binary-encounter-Bethe (BEB) theory on G0W0 levels//ωB97X-D3(BJ) predicts that gaseous Al(O2CH) (name: (formato)aluminium) (remark: not checked against measurements) has a total electron-impact ionization cross section at 10 eV of 0.354 Å², a total electron-impact ionization cross section at 12 eV of 0.854 Å², a total electron-impact ionization cross section at 15 eV of 1.79 Å², a total electron-impact ionization cross section at 20 eV of 3.42 Å², a total electron-impact ionization cross section at 30 eV of 5.78 Å² and a total electron-impact ionization cross section at 50 eV of 7.71 Å².

HSE06 on r²SCAN geometries predicts that an O atom (bonded to 3 Ga; 3.79 Å from the defect) at an O vacancy (charge 0; the missing O was bonded to 1 Ga and 2 Zn; nearest metals Ga at 1.5 Å, Zn at 1.8 Å, Zn at 2.1 Å, Ga at 2.8 Å and Ga at 3.3 Å) in amorphous Ga-Zn oxide (Ga:Zn = 1:1) (remark: such values missed their lab check; a learned potential made the glass; the sign means little, as η is near 1) has a quadrupole coupling C_Q of ¹⁷O of -4.09 MHz.